Computed values

Calculations on Bi substituting for Al (next to 10 Al and 2 Mo) in MoAl5 (space group R-3c) (2.5% Bi) with r2SCAN yield a lattice parameter a of 4.933 Å, a length of lattice vector c of 26.36 Å, an average distance from the dopant site to its 12 nearest neighbors of 2.902 Å and a volume change per atom of 1.899 %. Calculations on substitutional Pd on the Ir site in La₂IrGe₃ (space group Fmmm) (on 1 of 4 sublattice sites) with r2SCAN yield a lattice parameter a of 8.582 Å, a b lattice parameter of 8.737 Å, a length of lattice vector c of 14.78 Å, an average distance from the dopant site to its 3 nearest neighbors of 2.465 Å and a volume change per atom of 0.278 %. With r2SCAN, we obtain for N substituting for O in Ca4AsBiO (space group I4mm) (1 in 5) a lattice parameter a of 4.628 Å, a length of lattice vector c of 16.30 Å, an average distance from the dopant site to its 5 nearest neighbors of 2.355 Å and a volume change per atom of 0.338 %. Calculations on substitutional S on the O site in Ba₂YSnO₆ (space group Fm3̄m) (on 1 of 18 sublattice sites) with r2SCAN yield a lattice parameter a of 8.633 Å, an average distance from the dopant site to its 2 nearest neighbors of 2.030 Å and a volume change per atom of 3.203 %. Calculations on substitutional Re on the Sc site in B1 scandium(III) nitride (on 1 of 16 sublattice sites) with r2SCAN yield a lattice parameter a of 4.473 Å, an average distance from the dopant site to its 6 nearest neighbors of 2.193 Å and a volume change per atom of -1.642 %. Calculations on Se substituting for N in δ-WN (space group P-6m2) (1 in 18) with r2SCAN yield a lattice parameter a of 2.895 Å, a length of lattice vector c of 2.918 Å, an average distance from the dopant site to its 6 nearest neighbors of 2.424 Å and a volume change per atom of 4.003 %. Calculations on As substituting for Bi in CsKPb2Bi2 (space group Cm) (1 in 12) with r2SCAN (remark: doubtful: a label or description may not fit the structure that was computed) yield a lattice parameter a of 12.18 Å. Calculations on ScAg₂Zn (space group P4mm) with r2SCAN yield a lattice parameter a of 3.323 Å, a length of lattice vector c of 6.427 Å, a volumetric mass density of 7.628 g/cm³, a mean nearest-neighbour (NN) spacing of 2.801 Å and a shortest interatomic contact of 2.715 Å. Calculations on Ge substituting for Si in TaCoSi (space group Pnma) (1 in 8) with r2SCAN yield a lattice parameter a of 6.192 Å, a b lattice parameter of 3.642 Å, a length of lattice vector c of 6.987 Å, an average distance from the dopant site to its 9 nearest neighbors of 2.515 Å and a volume change per atom of 0.717 %. Calculations on substitutional Fe on the In site in rock-salt indium monophosphide (dopant: Fe, 12.5%) with r2SCAN yield a lattice parameter a of 5.440 Å, an average distance from the dopant site to its 6 nearest neighbors of 2.568 Å and a volume change per atom of -2.901 %. With r2SCAN, we obtain for Sc₄SbTe₃ (space group Pmm2) a lattice parameter a of 4.192 Å, a b lattice parameter of 6.801 Å, a length of lattice vector c of 7.260 Å, a volumetric mass density of 5.491 g/cm³, a mean nearest-neighbour (NN) spacing of 2.937 Å and a mean nearest-neighbour (NN) distance of antimony for a coordination number of 6 of 2.920 Å. With r2SCAN, we obtain for substitutional Lu on the Ca site in ilmenite-type calcium metastannate (dopant: Lu, 12.5%) a lattice parameter a of 5.537 Å, a length of lattice vector c of 15.17 Å, an average distance from the dopant site to its 6 nearest neighbors of 2.267 Å and a volume change per atom of 0.402 %.